Calculated properties

We ran r2SCAN+rVV10//rev-vdW-DF2 on the reaction Ru(EtCp)2* → Ru(cyclo[C(CH2CH3)CCHCHCH])(EtCp)* + H* on Ru(10-15) precovered with 5.9 CO per nm² (1.69 nm² cell) (remark: the same calculation in rev-vdW-DF2 missed its lab check on clean surfaces' barriers; the barrier may be too low, as DFT didn't follow the whole path; any barrier to entering the layer is left out) and found that its energy of the activated complex relative to the reactant in the gas phase is -3.26 eV.
We ran r2SCAN+rVV10//rev-vdW-DF2 on bond scission H<sub>2</sub>O<sub>2</sub>* → OOH* + H* on Mo(110) bearing 1.1 coadsorbed toluene per nm² (1.75 nm² cell) (remark: the same calculation in rev-vdW-DF2 missed its lab check on clean surfaces' barriers; only an estimate, as no saddle converged; a reactant or product has no intact minimum) and found that its energy of the activated complex relative to the reactant in the gas phase is -0.85 eV.
We ran rev-vdW-DF2 on the reaction Ir(MeCp)(chd)* → Ir(chd)* + (MeCp)* on Ir(211) precovered with 7.7 NH per nm² (1.82 nm² cell, chd: 1,3-cyclohexadiene) (remark: this method missed its lab check on clean surfaces' barriers; the barrier may be far too high, as the path may not begin at the reactant's lowest pose) and found that its energy of the activated complex relative to the reactant in the gas phase is -1.14 eV.